First-principles data

Compound & Method & Result \\
\hline
silicon contacted by amorphous Ti₀.₅₀Si₀.₅₀ (sample 7) with Sb in place of Si at site 1 of plane 3 (4 neighboring Si atoms) & r2SCAN (VASP, relaxed, force limit: 0.01, spin orbit: False) & segregation energy from the bulk 0.0335 eV; shift of the electron barrier -0.383 eV; volume added by the dopant 8.28 Å³ \\
O₂ on W(110) with 3/8 ML of preadsorbed O next to the pair & the mean of r2SCAN and BEEF-vdW & O2 dissociation barrier 0.00 eV; O2 dissociative adsorption energy -7.29 eV; work function before O2 arrives 5.12 eV \\
oxygen adlayer on Nb(110) & PET-MAD (a learned potential) & O adsorption energy at 1/4 ML -5.80 eV; O adsorption energy from 1/4 to 1/2 ML -5.65 eV; O adsorption energy from 1/2 to 1 ML -5.14 eV; upright O vibration at 1/4 ML 482 cm⁻¹ \\
O adlayer on a monolayer Ir film on Os(0001) under an imposed strain of -5% & the mean of r2SCAN and BEEF-vdW & O adsorption energy at 1/4 ML -1.25 eV; O adsorption energy from 1/4 to 1/2 ML -0.888 eV; change in work function at 1/4 ML 0.43 eV; upright O vibration at 1/4 ML 527 cm⁻¹; energy of swapping the top two layers under oxygen -0.19 eV/atom \\
Σ3 twist (110) grain boundary in Cu with its tight atom taken out, in a 2-fold cell & LDA (CP2K, on a learned potential's structure) & specific resistance 0.1899 fΩ m² \\
sample 4 of the a-Ti₀.₃₃(Si,Ge)0.67/Si₀.₅Ge₀.₅ contact stack with Ga in place of Si in the amorphous layer (site 13, coordination shell of 4 Ti, 2 Ge and 1 Si) & r2SCAN & volume added by the dopant 0.603 Å³; energy left once the dopant is taken out 0.00069 eV; volume change left once the dopant is taken out, in size 0.066 Å³ \\
O hop at Si(001)/SiO₂ (interface model A, path Si⁰-Si²⁺-O, entry #30, Si-Si = 2.39 Å, Si-O-Si = 141°) & PET-MAD (a learned potential) & energy change in the hop 5.34 eV; migration barrier 5.51 eV \\
oxygen on Ru(0001), after 4 L of O2 at 400 K & kinetic Monte Carlo on the mean of r2SCAN and BEEF-vdW & oxygen coverage 0.31 ML \\
S hopping along Si⁴⁺-NH(for O)-Si⁴⁺ in amorphous SiO2, model A (across 31: Si-O-Si 142°) & PET-MAD (a learned potential) & formation energy relative to the atom in crystalline Si 1.05 eV; energy change in the hop -0.0943 eV \\
silicon contacted by amorphous Ti₀.₅₀Si₀.₅₀ (sample 13) with B in place of Si at site 1 of plane 5 (4 neighboring Si atoms) & r2SCAN & volume added by the dopant -12.1 Å³; energy left once the dopant is taken out 0.0020 eV; volume change left once the dopant is taken out, in size 0.53 Å³ \\
Cl-doped Ir Σ3(111) GB (substitution at the open site, 2-fold cell) & PET-MAD (a learned potential, grain ang: 18, relaxed ang: 12) & segregation energy per defect -1.69 eV; boundary energy -2.00 J/m²; excess volume 1.44 Å \\
Cu Σ11(332) with C_i at GB site 1, C_Cu at the loose site and S_Cu at the tight site & PET-MAD (a learned potential) & segregation energy per defect -0.709 eV; boundary energy -0.369 J/m²; excess volume 1.23 Å \\